Calculated properties

According to a calculation of effective masses (r2SCAN on HSE06's structure, without spin-orbit coupling), Bi2O3 (Pccn) has a density-of-states mass of the electrons of 0.53 mₑ, a density-of-states mass of the holes of 1.34 mₑ, a mean hole mass of 1.23 mₑ, an electrons' least distance to the next band, among the states near their edge of 0.53 eV, an electron mass in the lightest direction of 0.40 mₑ and an electron mass in the heaviest direction of 0.80 mₑ.
According to r2SCAN, Mg14CdZnO16 (P4/mmm) has a lattice thermal conductivity in its best direction at 300 K by the Boltzmann equation in r2SCAN of 16.05 W/(m K).
According to r2SCAN, for the best-conducting or the mean polarisation, NaSc3O3N (Pm-3m) has an energy of the lowest plasmon for the best-conducting or the mean polarisation of 2.20 eV.
According to r2SCAN, Pd5Cu2In2 (P4/mmm) has a density of 10.77 g/cm³, an energy above competing phases of 35 meV/atom, a cohesive energy of 4.07 eV/atom and a states at Fermi level of 0.27 per eV per atom.
At the r2SCAN level, Zn2SnP2Te (I-4m2) shows a shear modulus of 36 GPa and a Young's modulus of 91 GPa.
At the AMSET without the carriers' screening of phonons (r2SCAN's bands fitted to HSE06's, with spin-orbit coupling) level, Bi4CuSnIr7Se11 (R3) (temperature: 600, bands: hse06, carriers: electrons, doping: 19) shows a Seebeck coefficient with 10¹⁹ electrons per cm³ at 600 K by AMSET of -361 μV/K, a peak power factor with electrons at 600 K by AMSET of 11.4 μW/(cm K²), a peak power factor with electrons at 600 K by AMSET along the best axis of 12.1 μW/(cm K²), a ratio of the best axis's peak power factor with electrons at 600 K by AMSET to the worst axis's at that doping of 1.1 and a peak figure of merit with electrons at 600 K for an assumed lattice of 0.49.
According to r2SCAN, a (010) slab of Ca2Lu2TaN5 (C2) (remark: may be polar) has a surface energy of 1.24 J/m².
At the Boltzmann equation in PET-OMat, on a structure that the potential relaxed and DFT didn't level, CaMnPt2O6 (P2/m) (temperature: 300) shows a mean lattice thermal conductivity at 300 K by the Boltzmann equation in a learned potential of 12.93 W/(m K), a lattice thermal conductivity in its best direction at 300 K by the Boltzmann equation in a learned potential of 16.73 W/(m K), a lattice thermal conductivity in its worst direction at 300 K by the Boltzmann equation in a learned potential of 9.24 W/(m K), a ratio of the best direction's lattice thermal conductivity to the worst's at 300 K by the Boltzmann equation in a learned potential of 1.81, a mean lattice thermal conductivity with one isotope of each element at 300 K by the Boltzmann equation in a learned potential of 12.99 W/(m K) and a mean width of the phonons, as a share of their frequency, at 300 K by the Boltzmann equation in a learned potential of 1.88 %.